Within HSE06, a W substitutional on Hf adjacent to an Al substitutional on Zr (W_Hf–Al_Zr) in ordered Hf0.5Zr0.5O2 (space group Pc, #7) (polar orthorhombic phase, Hf and Zr in alternate (001) planes, charge 0, spin 1/2, about C1 symmetry, nucleus: W with 7 O at 1.91 to 2.25 Å, part of the defect and with the most spin) (remark: transition-metal guests' couplings missed their lab check; much of the isotropic part may be the PAW potential's error; the PAW potential made test molecules' isotropic parts too large; the orbital term is left out, and may be large; the isotropic part lacks core polarization; in a test radical the isotropic part was over 25% off the all-electron value) is found to have a ¹⁸³W Fermi contact coupling a_iso of -181 MHz.

Within rev-vdW-DF2//r2SCAN+rVV10, InMe3 adsorbed on GaN(10-10), with one F on each top Ga and one H on each top N (molecular adsorption, coverage 1.01 nm⁻²) (remark: not checked against measurements; at best metastable, as a reacted form is lower in r2SCAN+rVV10) is found to have an E_ads (negative for stable adsorption) of -0.69 eV.

A vacancy on the O sublattice adjacent to an As substitutional on Ge (V_O–As_Ge) in rutile GeO2 (charge 0, spin 1/2, about Cs symmetry, nucleus: O with 1 As at 1.90 Å and 2 Ge at 1.90 to 1.95 Å, 4.38 Å from the atom with the most spin) was studied in r2SCAN on HSE06 geometries (remark: this charge is never the stable one), where its nuclear quadrupole coupling constant of ¹⁷O equals 8.71 MHz and its spin density integrated over the atom's Voronoi cell equals 0.018 electrons.

transition state 3 for Si-N bond scission of Si(NH2)2(OH)-NHSiH3 (cluster model of Si3N4) by H2O in water (2 further explicit waters, in pure water, associative path; at this point: H transfer) was studied in ωB97M-V/SMD//B3LYP-D4, where its Si–N(leaving group) Wiberg bond index equals 0.39, its intrinsic atomic orbital (IAO) charge on the Si center equals 1.77 e and its intrinsic atomic orbital (IAO) charge of the departing nitrogen equals -0.93 e.

The etch step (*Ge)2GeF2 + HCl(g) → (*Ge)GeClF2 + *GeH (HCl breaking the Ge-Ge back bond; once the site has reacted with 1 F2) on fluorine-passivated Ge(100)-2×1 surface with one fluorine atom on each dimer atom (1.28 nm² slab model) was studied in HSE06-D3(BJ)//r2SCAN+rVV10 (remark: not checked against measurements), where its adsorption energy ΔE_ads of the unreacted species (more negative = more strongly bound) equals -0.29 eV and its reaction energy from separated reactants to product equals -0.05 eV.

Within r2SCAN, an In atom (neighbours O at 2.00, 2.08, 2.09, 2.15 and 2.59 Å; nearest metal Zn at 3.06 Å; 3.72 Å from the defect) at an O vacancy (charge +1; the missing O was bonded to 3 In; nearest metals In at 2.2 Å, In at 2.3 Å, In at 2.8 Å, Zn at 3.6 Å and In at 3.7 Å) in amorphous In-Ga-Zn-O (In:Ga:Zn = 10:1:1) (remark: a learned potential made the glass; it may ionize in a larger cell; this form is never the stable one in HSE06) is found to have a s-orbital spin population in the atom's PAW sphere of 0.003 electrons, an atomic p spin population (PAW sphere) of -0.001 electrons and a d-orbital spin population in the atom's PAW sphere of 0.000 electrons.

Within DD-PBE0 on HSE06 geometries, a Nb substitutional on Zr adjacent to a F substitutional on O (Nb_Zr–F_O) in m-ZrO2 (charge 0, spin 1, on the O site with 3 Zr at a mean 2.09 Å, about C1 symmetry, nucleus: O with 3 Zr at 2.13 to 2.25 Å and 1 Nb at 2.20 Å, 2.2 Å from the atom with the most spin) is found to have an isotropic part of the ¹⁷O hyperfine tensor of 0.35 MHz, an anisotropic ¹⁷O hyperfine coupling constant b (A∥ = a + 2b) of -2.37 MHz, a nuclear quadrupole coupling constant of ¹⁷O of -0.81 MHz and a spin density integrated over the atom's Voronoi cell of 0.062 electrons.

Within PBEsol + harmonic transition-state theory on rescaled r2SCAN geometries and vibrations, Cl migration by the interstitial mechanism in TaB2 (space group P6/mmm) (in the slowest direction, nearly isotropic) (remark: not checked against measurements; the real crystal is probably full of vacancies, unlike this ideal one; the small cell strains the interstitial, raising its energy; the small cell strains the saddle, raising its energy; most of the impurity would be trapped at vacancies, so a measured diffusivity would be lower) is found to have a base-10 logarithm of the diffusivity D (m²/s) at 100 °C of -21.7, a base-10 logarithm of the diffusivity D (m²/s) at 400 °C of -14.7, a base-10 logarithm of the diffusivity D (m²/s) at 800 °C of -11.5, an effective activation energy of diffusivity, −kB d(ln D)/d(1/T), at 400 °C of 1.16 eV and a base-10 logarithm of the Arrhenius prefactor for diffusion in m²/s at 400 °C of -6.1.

interstitial hydrogen near the interface between amorphous Al2O3 and bixbyite In2O3(001) (depth 2.6 Å in bixbyite In2O3 (from interface 2), 1 O neighbours at q = +1, 1 In neighbours at q = -1) was studied in HSE06 (remark: one site in one model; one charge is only metastable; this method missed its lab check), where its thermodynamic transition level ε(+1/-1) relative to the valence band maximum of amorphous Al2O3 equals 3.37 eV and its trap level (+1/-1) below EC of a-Al2O3 equals 2.07 eV.

Within r2SCAN, Mg on In's site next to O on P's site in zinc-blende InP (space group F-43m) (in its lowest form at each charge) is found to have an Ω_rel at q = 0 of -26.7 Å^3, a slope of the defect formation energy versus biaxial strain in the (001) plane (tensile positive) for charge state 0 of 103 meV/%, a strain derivative of the defect formation energy for uniaxial stress along [110] (tensile strain positive), charge state 0, minimum over defect orientations of 51 meV/% and a strain derivative of the defect formation energy for uniaxial stress along [110] (tensile strain positive), charge state 0, maximum over defect orientations of 52 meV/%.

Within RPBE//rev-vdW-DF2, Ir(cod)Cp adsorbed on Ir(211) precovered with 7.7 CO per nm² (1.82 nm² cell, cod: 1,5-cyclooctadiene) (remark: the same calculation in rev-vdW-DF2 missed its lab check on clean surfaces; it binds differently on the clean surface) is found to have a ΔE_ads relative to the clean surface (positive = weaker adsorption) of 2.01 eV.

Within r2SCAN-D4/SMD//B3LYP-D4, Si–Si bond oxidation by H2O2 in the presence of NH3 in water (SiHF2-SiH3 cluster model of Si) (microsolvated by 3 additional waters, 1 M etchant with its components preassociated, oxidation via a stepwise route) (remark: this method missed its lab check) is found to have a Gibbs energy change ΔG for forming the prereaction complex from the separated reactants at 25 °C of 22.5 kJ mol⁻¹, a first transition-state free energy with respect to infinitely separated reactants (silicon–oxygen bond formation and hydrogen transfer, 25 °C) of 24.0 kJ mol⁻¹, a Gibbs free energy of the intermediate (adduct) relative to the separated reactants at 25 °C of -19.3 kJ mol⁻¹, a relative Gibbs energy of TS2 at 25 °C (forming Si-O, breaking Si-Si and O-O, transferring H, separated reactants = 0) of -24.6 kJ mol⁻¹ and a free energy of the product complex with respect to the isolated reactants at 25 °C of -557.7 kJ mol⁻¹.

Within r2SCAN, N_O point defect close to the interface of amorphous SiO2 on amorphous InGaZnO4 (interface 1, depth 3.0 Å into a-InGaZnO4, CN(Ga) = 1, CN(In) = 1, CN(Zn) = 2) (remark: one site in one model; a metastable level in HSE06; the glass itself may hold the carrier; includes a wider rearrangement of the stack; not converged with the cell's size; its depth differs with its charge; the same calculation in HSE06 missed its lab check) is found to have a thermodynamic transition level ε(+2/+1) relative to the valence band maximum of amorphous InGaZnO4 of 0.35 eV and a thermodynamic transition level ε(+1/0) relative to the valence band maximum of amorphous InGaZnO4 of 1.41 eV.

an isolated Ti adatom on strained Ag(111) (in-plane εxx = εyy = −3%) was studied in transition-state theory on r2SCAN+rVV10 (remark: not checked against measurements; only a scale, as the barrier is under 3 kT), where its hopping rate per path in the easiest direction at 25 °C equals 1.1e+12 s⁻¹, its hopping rate per path in the easiest direction at 100 °C equals 1.2e+12 s⁻¹, its hopping rate per path in the easiest direction at 250 °C equals 1.3e+12 s⁻¹ and its hopping rate per path in the easiest direction at 400 °C equals 1.3e+12 s⁻¹.

the reaction cyclo[CCCHCH(O)CH]* → CHCCCHCHO* on Rh(100) was studied in rev-vdW-DF2 (remark: this method missed its lab check), where its ETS − EIS, with the adsorbed reactant as initial state equals 1.15 eV.

Within RPBE//rev-vdW-DF2, the reaction Cu(dmap)2* → Cu(dmap)* + dmap* on Al-terminated θ-CuAl2(001) precovered with 10.9 O per nm² (1.83 nm² cell, dmap: 1-dimethylamino-2-propoxide) (remark: the layer has a lower arrangement that the search missed; the surface itself rearranges; the layer rearranges into a higher form than its reference, and a lower one may exist) is found to have an Ea,app (from the gas-phase reactant) of -0.95 eV.

vacancy-compensated Gd-doped Pca2₁ HfO2, Gd on 12.5% of cation sites and vacancies on 3.12% of O sites (ε = 0% (biaxial), (111) film, Hf28Gd4O62 SQS supercell, uniform P reversal, spacer and polar layers trading places) was studied in r2SCAN (remark: the same calculation in r2SCAN+rVV10 missed its lab check; real films switch at far lower fields), where its Ec,int from the path's maximum slope, forward direction equals 9.9 MV/cm and its ideal coercive field from the steepest point of the switching energy profile, backward equals 2.5 MV/cm.

the elementary step *MoBr3 → *MoBr2 + *Br on tetragonal-phase MoSi2(110) with mixed Mo/Si termination was studied in harmonic transition-state theory on optB88-vdW//rev-vdW-DF2 (remark: the same calculation in rev-vdW-DF2 missed its lab check on barriers; no saddle, and the path may rise further), where its log10(k1/s⁻¹), forward step, T = 200 °C equals 11.7, its log10(k1/s⁻¹), forward step, T = 300 °C equals 11.8, its log10(k1/s⁻¹), forward step, T = 400 °C equals 11.9 and its log10 of the backward rate constant in site⁻¹ s⁻¹ at 300 °C and unit coverages equals 12.3.

A Ga substitutional on Al adjacent to a Ca substitutional on Al (Ga_Al–Ca_Al) in AlN (charge +1, spin 1, about C1 symmetry, nucleus: Al with 4 N at 1.85 to 1.93 Å, 1.93 Å from the atom with the most spin) was studied in DD-PBE0 on HSE06 geometries, where its aluminum-27 nuclear quadrupole coupling eQV_zz/h equals 9.17 MHz and its spin density integrated over the atom's Voronoi cell equals -0.001 electrons.

A substitutional Ag dopant (Ag_C) in C (space group Fd-3m, #227) (charge -1, spin 1, about C3v symmetry, nucleus: Ag with 12 C at 1.89 to 2.57 Å, part of the defect and with the most spin) was studied in r2SCAN on HSE06 geometries, where its spin density integrated over the atom's Voronoi cell equals 0.389 electrons.

An O atom (bonded to 3 Ga; 3.43 Å from the defect) at an O vacancy (charge +2; the missing O was bonded to 2 Ga and 2 Zn; nearest metals Ga at 2.0 Å, Zn at 2.4 Å, Ga at 2.8 Å, Zn at 2.9 Å and Zn at 3.3 Å) in amorphous In-Ga-Zn oxide (In:Ga:Zn = 1:4:1) was studied in r2SCAN (remark: not checked against measurements; a learned potential made the glass; without the cell's charged background, about 0.2 eV higher per unit of positive charge; with the core hole its sign may differ), where its O 1s binding energy shift in the initial-state approximation, relative to the O mean in the pristine film equals 0.47 eV and its defect-induced initial-state shift in the O 1s binding energy of the same atom equals 0.13 eV.

An ordered monolayer of C6H6O (R-OH → RO* + H*, R = phenyl, H* on a surface anion) on bare tetragonal SrTiO3(001), SrO-ended (2.2 molecules per nm², 2 per cell) was studied in optB88-vdW on rev-vdW-DF2 geometries (remark: not checked against measurements), where its per-molecule reaction energy ΔEr (from the uncoated surface and gaseous reactant, ΔEr < 0 favorable) equals -2.22 eV.

A P substitutional on C adjacent to a Mg substitutional on Si (P_C–Mg_Si) in 4H-SiC (on the quasi-cubic site of C and the quasi-cubic site of Si, net spin 2 μB at charge +1 and 1 μB at charge 0) was studied in HSE06 (remark: the spin is unsure; such values missed their lab check), where its photoluminescence linewidth at 0 K for recombination of a conduction-band electron with the defect in charge state +1 equals 0.38 eV.

Within HSE06 on r2SCAN geometries, an O atom (bonded to 2 In and 2 Zn; 2.79 Å from the defect) at an O vacancy with one H 2.6 Å away (charge -1; as H on metal; the missing O was bonded to 2 In and 1 Zn; the metals nearest to the vacant site are Zn at 1.7 Å, In at 1.7 Å, In at 1.9 Å, In at 3.2 Å and Zn at 3.7 Å) in amorphous In-Zn-O with In:Zn = 1:2 (remark: such values missed their lab check; a learned potential made the glass; metals trap two of the electrons, and in HSE06 such forms are almost never as stable as charge +1; the sign means little, as η is near 1) is found to have a ¹⁷O quadrupolar coupling constant C_Q of 2.60 MHz.

The reaction N (adatom) + Si (top layer) → N (top layer) + Si (adatom) (an adatom's exchange into the top layer) on clean Si0.75Ge0.25(001)-2×1, strained to the lattice of Si (−1.0%) (2.36 nm² cell) was studied in r2SCAN+rVV10 (remark: one random arrangement of the alloy), where its ZPE contribution to the activation energy equals -0.04 eV and its change in the calculated reaction energy on including ZPE equals -0.04 eV.

Within r2SCAN+rVV10, the reaction WF6 → WF5* + F* (dissociative adsorption) on bare a-InGaZnO4 (lateral cell size 1.16 nm²) (remark: one patch of a glass that a learned potential made; other bonds change too) is found to have a change in outward electric dipole moment per cell on forming the activated complex from the unreacted surface of -0.08 e Å.

Within r2SCAN+rVV10, wurtzite-type Zn0.67Mg0.33O containing Ti at 4.17% of cation sites and charge-balancing cation vacancies at 4.17% of cation sites (zero pressure, single Zn28Mg16Ti2O48 SQS realization, lowest switching path found with all atoms free to move independently, 48 f.u.) (remark: not checked against measurements) is found to have an energy barrier for polarization reversal of 4.7 meV per formula unit.

The band of the symmetric C-H stretch of CH3 bonded to In (2 modes per cell) at the reacting site after the step InMe3 → InMe2* + Me* on (2×2)-O/Ru(0001), 0.25 ML in hcp hollow sites (A_cell = 1.0 nm²) was studied in rev-vdW-DF2 (remark: such values missed their lab check in r2SCAN+rVV10; the product may have lower forms), where its intensity-weighted mean harmonic frequency equals 2943 1/cm.

The reaction Hf* + 4 F* + 2 HNMe2(g) → Hf vacancy + HfF2(NMe2)2(g) + 2 HF(g) at a top Hf atom (originally bonded to 6 F) on amorphous-state HfOF2 (A = 1.39 nm² per surface cell) was studied in RPBE//r2SCAN+rVV10 (remark: r2SCAN+rVV10 missed its lab check on which materials etch; one site of one small amorphous model), where its ΔE_rxn per atom removed (overall reaction) equals 3.20 eV.

a 6-atom Bi cluster on bare GaAs(110) (lowest flat-lying form) was studied in r2SCAN+rVV10, where its minimum Bi-Bi interatomic distance in the cluster equals 2.99 Å, its d_min to surface Ga equals 2.71 Å, its total Bader charge of the cluster equals 0.47 e, its sum of the Hirshfeld spin moments of the cluster atoms equals 0.0 μB and its cluster adhesion energy referenced to the unrelaxed gas-phase cluster in its supported shape (positive means bound) equals 7.12 eV.

the wet-etch intermediate for breaking the Hf-N bond of HfF3-NH2 (cluster model for the oxidised surface of Hf nitride) with aqueous HF (3 further explicit waters, etchant at 1 mol/L, a path on which the metal first binds the new group; at this point: with the bond whole and a new group other than water on the metal) was studied in ωB97M-V/SMD//B3LYP-D4, where its Hf–N(leaving group) Wiberg bond index equals 0.35, its intrinsic atomic orbital (IAO) charge on the Hf center equals 1.90 e, its intrinsic atomic orbital (IAO) charge of the departing nitrogen equals -0.81 e and its Hf-O Wiberg bond order (new bond) equals 0.40.

Within r2SCAN+rVV10, vacancy-compensated Y-doped Pca2₁ ZrO2, Y on 12.5% of cation sites and vacancies on 3.12% of O sites ((001) film, 0% biaxial strain, one Zr28Y4O62 SQS) (remark: a more distorted form of the stress-free polar phase is lower) is found to have a density (ρ) of 5.831 g/cm^3 and an effective IR-active phonon frequency of 287 1/cm.